Calculated properties

Within DFT-PBEsol, MnBaPAs (I4/mmm) (at 0.5 gigapascals) (remark: doubtful) is found to have a DOS near EF (about ±0.2 eV) of 0.438 states/eV per atom.

Within MACE-MPA-0+D3(BJ) (machine-learned potential), AgSrPO4 (Cmcm) (remark: without LO-TO splitting) is found to have a highest optical phonon frequency at Γ of 1009 1/cm.

Within vdW-DF, Sn4Ni (Ccce) is found to have a formation energy per atom of 0.05 eV per atom.

WHf3Ge3Si5 (P2) was studied in DFT-PBEsol, where its DOS near EF (about ±0.4 eV) equals 0.281 states/eV per atom.

TaCu3As2I2 (Cm) was studied in DFT-PBE (remark: doubtful: it includes the strain energy of another functional's geometry), where its formation energy per atom equals -0.01 eV per atom.

GeSi4C5 (P3m1) was studied in HSE06@PBE, where its theoretical band gap Eg equals 2.68 eV.

Within DFT-PBEsol, Ti2ZrPb3O9 (Pm) (+4.5% [100]/[010] shear strain) (remark: doubtful) is found to have a hole effective mass (harmonic mean over directions) of 0.521 m_e.

Within DFT-PBEsol, SnSi4C5 (I-4) is found to have a hole effective mass (harmonic mean over directions) of 0.477 m_e, a polycrystalline shear modulus in the Voigt-Reuss-Hill approximation of 159.9 GPa, an E_VRH of 379.6 GPa, an elastic constant C11 of 382.3 GPa and an elastic constant C12 of 93.13 GPa.

Co2GeSi (P21) (-0.75% uniaxial strain along [100]) was studied in DFT-PBEsol, where its theoretical band gap Eg equals 0.00 eV.

Within optB88-vdW, ZrBr (zirconium monobromide) (R-3m) (remark: doubtful) is found to have a DOS near EF (about ±0.2 eV) of 0.157 states/eV per atom.

Within DFT-PBE, Ru2O3 (C2/c) is found to have a V/N of 10.6 A^3/atom.

GeSc2Se2Te2 (Imm2) was studied in DFT-PBEsol, where its formation energy per atom equals -0.99 eV per atom.

Within DFT-PBE, NaRbHI (P4mm) (+2% axial strain in the [001] direction) is found to have a ⟨ε⊥⟩ of -0.287 %.

Within DFT-PBEsol, Ru2AsS (Pmm2) is found to have a V/N of 15.2 A^3/atom.

Ag2V3Ca2O10 (I4/mmm) was studied in DFT (r2SCAN), where its largest local magnetic moment (spin contribution) equals 0.250 μ_B.

Ga5As4Sb (Cm) (+3% axial strain in the [010] direction) was studied in PBE+D3, where its theoretical smallest valence-to-conduction band gap at the same k-point equals 0.213 eV.

WTa5N6 (Pmm2) was studied in PET-OMAD-S (machine-learned potential), where its bulk elastic modulus equals 326 GPa.

Al2YLaO6 (P-3m1) was studied in HSE06@PBE, where its theoretical smallest valence-to-conduction band gap at the same k-point equals 5.423 eV.

Sn2GeSi (Pmm2) (-0.75% uniaxial strain along [100]) was studied in SevenNet-0 (machine-learned potential) (remark: doubtful: it relaxed to a cell whose proportions differ from the given one's by over 8%), where its V/N equals 28.2 A^3/atom.

Within DFT-PBEsol, PdPtSi2 (P2_1/m) is found to have a DOS near EF (about ±0.2 eV) of 0.236 states/eV per atom.

Within optB88-vdW, MoGe (P6/mmm) is found to have a V/N of 18.6 A^3/atom.

Within rSCAN, AuPtNb6 (Pm-3) (ε_biax = -0.8% in the (001) plane) is found to have a DOS near EF (about ±0.2 eV) of 1.151 states/eV per atom.

Within DFT-PBE, HgNaHBr2 (Pmmm) (at 5 gigapascals) is found to have a cell length a of 3.583 Å, a cell parameter along the b axis of 3.694 Å, a cell parameter along the c axis of 7.892 Å, a density ρ of 6.112 g/cm3, an avg. NN distance rNN of 2.504 Å and an average distance from the Hg site to its 2 nearest neighbors of 1.791 Å.

Sn8C7Ge (P3m1) (+0.8% biaxial strain in the (0001) plane) was studied in DFT (LDA), where its DOS near EF (about ±0.4 eV) equals 0.131 states/eV per atom.